Formula & Method & Remark & Result \\
\hline
orthorhombic TlF(001) deposited on tetragonal CuGaSe₂(101) & r2SCAN+rVV10 & - & work of separation 0.445 J/m²; shortest distance across 1.83 Å; interface dipole -0.955 eV \\
fcc Al(110) deposited on orthorhombic CoGe₂(201) & r2SCAN+rVV10 & - & work of separation 2.40 J/m²; shortest distance across 2.38 Å; contact potential -0.756 eV \\
orthorhombic Cd₂GeAs₄(001) deposited on cubic LaAlO₃(100) & r2SCAN+rVV10 & - & work of separation 1.33 J/m²; shortest distance across 2.13 Å; interface dipole 1.69 eV \\
cubic HfN(100) deposited on rhombohedral Sr₂NI(10-11) & r2SCAN+rVV10 & this method failed a lab check: work of separation & work of separation 0.411 J/m² \\
Pa-3 PtAs2(110) on F-43m CdS(110), fit 2 & r2SCAN+rVV10 & - & work of separation 1.16 J/m²; shortest distance across 2.46 Å; interface dipole 0.130 eV \\
P-3m1 SnSe2(0001) on P-3m1 Ba5Ta4O15(0001) & r2SCAN+rVV10 & - & work of separation 0.297 J/m²; shortest distance across 3.35 Å; interface dipole 0.407 eV \\
rhombohedral RbLuO₂(0001) deposited on cubic GaAs(100) & r2SCAN+rVV10 & - & work of separation 0.325 J/m²; shortest distance across 3.63 Å; interface dipole -2.46 eV \\
fcc Pt(111) deposited on tetragonal TiGa₃(101) & r2SCAN+rVV10 & - & work of separation 4.45 J/m²; shortest distance across 2.35 Å; contact potential 1.39 eV \\
P42/mnm MnF2(100) on Fm-3m SnTe(100) & r2SCAN+rVV10 & - & work of separation 0.335 J/m²; shortest distance across 2.93 Å; interface dipole 0.797 eV \\
tetragonal AlInP₂(100) [zincblende (110)] deposited on trigonal SrMg₂N₂(0001) & r2SCAN+rVV10 & - & work of separation 0.928 J/m²; shortest distance across 1.84 Å; interface dipole 1.75 eV \\
hexagonal InGaO₃(0001) deposited on monoclinic SrNb₂O₆(101) & r2SCAN+rVV10 & - & work of separation 1.42 J/m²; shortest distance across 1.83 Å; interface dipole -0.357 eV \\
trigonal TiS₂(0001) deposited on monoclinic Ga₂O₃(100) & r2SCAN+rVV10 & - & work of separation 0.400 J/m²; shortest distance across 3.00 Å; interface dipole -0.163 eV \\